Au-Cu-Ni compound Au5Cu3Ni (Fmm2) / SevenNet-0 (machine-learned potential) / formation energy 0.02 eV per atom
Cs2CrF6 (cesium chromium fluoride), (110)-oriented film, ≈13 Å thick, F → Cl substitution at the outermost F sites / DFT-PBEsol / largest spin moment on one atom 1.767 μB
Ta-W compound TaW8 (I4/mmm) / DFT-PBEsol / volume 15.8 Å³ per atom
stannite Cu2HgGeTe4 (I-42m), Zn substitutional on Hg, 1 out of 4 / DFT-r2SCAN / lattice constant a 6.153 Å / lattice constant c 11.97 Å / mean distance from the doped site to its 4 nearest neighbours 2.696 Å / change in volume per atom -1.231 %
La-Co-Pd compound La6Co2Pd, (11-20)-oriented film, ~14 Å slab cut parallel to the {10-10} planes of the hexagonal parent structure / MVS / work function 2.52 eV
Y3Ir2NiAl3 (P-62m) / DFT-HSE06 (remark: doubtful: it includes the strain energy of another functional's geometry) / formation energy -0.88 eV per atom
CsNa2P (cesium sodium phosphide) (Pmmn) / BEEF-vdW / theoretical widest gap near the Fermi level 0.293 eV / theoretical gap between filled and empty levels 0.293 eV
VN (I41md), (110) surface, 7.5 Å film / WC / ionization energy 3.23 eV
Ir-Pt-Pd compound IrPt4Pd3 (I4/mmm), (100) slab, 9.7-Å-thick slab / r2SCAN+SOC / work function 5.39 eV
In2AlN3 (indium aluminum nitride) (I-4m2), (100) slab, 10.1-Å-thick slab / DFT (LDA) / ionization energy 5.58 eV
Fe-Co compound FeCo3 (P4/nmm) / DFT-PBEsol / density of states within about 0.4 eV of the Fermi level 1.071 states/eV per atom / spin polarisation near the Fermi level -66.48 % / largest spin moment on one atom 2.682 μB
Ta3CN2 (P-6m2), H substitutional on N (site 1 of 2), 1 out of 16 / MACE-MPA-0 (machine-learned potential) / substitution energy 2.67 eV
Hf2Zr2S7Se (P3m1), neutral Hf interstitial, 48-atom cell / r2SCAN+D3(BJ) / theoretical widest gap near the Fermi level 0.456 eV / theoretical gap between filled and empty levels 0.000 eV
La8GeSe4S3 (R-3m), Br substitutional on Se (site 2 of 2), Br doping level: 12.5% / DFT-PBEsol / density of states within about 0.4 eV of the Fermi level 0.507 states/eV per atom
LiLuRhSb (lithium lutetium rhodium antimonide) (Imm2) / SevenNet-0 (machine-learned potential) / elastic constant C44 47.07 GPa / Poisson's ratio (Hill average) 0.414 / longitudinal speed of sound in a polycrystal 3.871 km/s / transverse speed of sound in a polycrystal 1.485 km/s / elastic Debye temperature 191.9 K
VPd3 (P63/mmc), (0001) surface, 8.8 Å film / HISS (remark: doubtful: it includes the strain energy of another functional's geometry) / surface energy 1.10 J/m²